With LDA, we obtain for a (110)-oriented Ti4NO surface (I4_1md) (12.3 Å film) a near-Fermi-level density of states (DOS, window half-width ≈ 0.2 eV) of 1.087 states/eV per atom.